With r²SCAN, we obtain for Ge1 Si1 Sn1 (P3m1, trigonal) a lattice constant a of 4.165 Å and a lattice parameter c of 10.25 Å. Calculations on a neutral As vacancy defect (site 1 of 2) in Al4 As2 P1 Sb1 (Pm, monoclinic) (32-atom simulation cell) with GGA-PBE yield a mean outward relaxation of the nearest neighbours around the defect of -0.203 Å and a maximum displacement of a host atom from its unrelaxed position of 0.540 Å. With LDA, we obtain for Ge2 Si2 Ta1 Ti1 (F222, orthorhombic) a cell volume per atom of 14.5 Å3/atom. With r2SCAN+D3(BJ), we obtain for a two-dimensional crystal of cadmium chloride (R3̄m, rhombohedral) (N = 2 layers) a me* of 0.42 m₀.